formula & space group & theory & density of states within about 0.2 eV of the Fermi level [states/eV per atom] \\
\hline
CaCuBi & P-62m, #189 & r²SCAN & 0.022 \\